Simulation summary

## a-HfO2 (6.7 OH/nm²), reaction O-H* + Hf(NO3)4 → O-Hf(NO3)3* + HNO3 at a full inhibitor layer of aniline (bound by aniline + OH* → C6H6N* + H2O; 4.2 per nm²), less one molecule per cell,, 1.19 nm² cell
optB88-vdW//r²SCAN+rVV10 results
remark: not checked against measurements; from a constrained structure, not a true saddle; one patch of a glass that a learned potential made
transition-state energy (relative to the separated reactants): -0.60 eV
activation barrier (from the adsorbed state): 0.39 eV
shift of the transition-state energy by the inhibitor (inhibited less uninhibited surface, each at its best site): 0.92 eV

## bare TiN(100) surface, reaction [C4H9S]* + RuCpEt(CO)2 → [C4H9S]Ru(C5H5)Et(CO)* + CO (RuCpEt(CO)2 = dicarbonyl(cyclopentadienyl)(ethyl)ruthenium) at a full inhibitor layer of butanethiol (bound by BuSH → C4H9S* + ½ H2; 5.6 per nm²), 1.78 nm² cell
rev-vdW-DF2//r²SCAN+rVV10 results
remark: not checked against measurements; from a constrained structure, not a true saddle; the reference layer relaxed to a lower form
transition-state energy (relative to the separated reactants): 5.34 eV

## bare Ru(0001), reaction [C6H8]H* + RuO4 → [C6H8]ORuO2(OH)* at a full inhibitor layer of 1-hexyne (bound by BuCCH → C6H9* + ½ H2; 6.3 per nm²), 1.57 nm² cell
r²SCAN+rVV10 results
remark: not checked against measurements; an unconfirmed saddle
transition-state energy (relative to the separated reactants): 0.47 eV

## clean Cu(111), reaction HfCl4 → HfCl3* + Cl* at a full inhibitor layer of diethyl disulfide (bound by Et2S2 → 2 C2H5S*; 2.7 per nm²), less one molecule per cell,, 1.48 nm² cell
r²SCAN+rVV10 results
remark: not checked against measurements; the inhibitors move aside, over an unknown barrier; the reference layer relaxed to a lower form
transition-state energy (relative to the separated reactants): -1.48 eV
activation barrier (from the adsorbed state): 0.31 eV
shift of the transition-state energy by the inhibitor (inhibited less uninhibited surface, each at its best site): -0.37 eV
reaction energy (from the separated reactants to the adsorbed products): -1.91 eV